- ordered Hf₀.₅Zr₀.₅O₂ [Pc], substitutional W impurity at the Hf site complexed with a substitutional Al impurity at the Hf site, polar orthorhombic phase, Hf and Zr in alternate (001) planes, charge -2, spin 3/2, about C1 symmetry, nucleus: Zr with 7 O at 2.04 to 2.24 Å, 3.39 Å from the atom with the most spin: r2SCAN on HSE06 geometries (remark: not checked against measurements) ⁹¹Zr quadrupole coupling constant CQ 15.9 MHz
- monoclinic HfO2 [P21/c], N on O's site next to Zr on Hf's site, charge +2, spin 1/2, on the O site with 3 Hf at a mean 2.08 Å, about C1 symmetry, nucleus: Zr with 6 O at 2.04 to 2.28 Å and 1 N at 2.15 Å, part of the defect, 2.15 Å from the atom with the most spin: PBEsol on HSE06 geometries ⁹¹Zr quadrupole coupling constant CQ 44.1 MHz, Voronoi spin population of the atom -0.004 electrons
- ZrSiO4 [I41/amd], La on Zr's site, charge 0, spin 1/2, about C1 symmetry, nucleus: Zr with 8 O at 2.05 to 2.31 Å, 2.11 Å from the atom with the most spin: HSE06 (remark: the defect's images may have set the spin's place) ⁹¹Zr quadrupole coupling constant CQ -25.5 MHz, EFG asymmetry (Vxx − Vyy)/Vzz 0.71, Voronoi spin population of the atom -0.014 electrons, s-projected spin magnetization within the atom's PAW sphere -0.002 electrons, local p-channel spin population (PAW-sphere projection) -0.001 electrons, integrated d spin density inside the atomic PAW sphere -0.010 electrons
- baddeleyite (ZrO₂), substitutional Al impurity at the Zr site complexed with a substitutional Al impurity at the Zr site, charge -1, spin 1/2, about C1 symmetry, nucleus: Zr with 7 O at 2.03 to 2.33 Å, 2.22 Å from the atom with the most spin: HSE06 (remark: this charge is never the stable one) ⁹¹Zr quadrupole coupling constant CQ 36.5 MHz, EFG asymmetry (Vxx − Vyy)/Vzz 0.37, Voronoi spin population of the atom -0.006 electrons, s-projected spin magnetization within the atom's PAW sphere -0.001 electrons, integrated d spin density inside the atomic PAW sphere -0.006 electrons